Computed values

When a neutral F interstitial in MnZnFe4O8 (space group F-43m) (28-atom cell, from the pure elements) is calculated with hybrid DFT (HSE06) (remark: doubtful: it includes the strain energy of another functional's geometry), the formation energy is 0.1 eV.

When a neutral Te interstitial in Zr6AlTe2 (space group P31m) (27-atom cell, from the pure elements) is calculated with DFT (r2SCAN), the formation energy is 3.2 eV.

We ran PET-OMat-S (machine-learned potential) on a neutral Pd vacancy (next to 4 Bi and 8 Pd) in MnPd6Bi (space group P4/mmm) (32-atom cell, from the pure elements) and found that its formation energy is 0.6 eV.

We ran r²SCAN+D3(BJ) on a neutral titanium-on-tin antisite (site 2 of 3) in trigonal TiSn3NbS10 (space group No. 156) (45-atom simulation cell, with respect to the elemental phases) and found that its formation energy is -2.4 eV.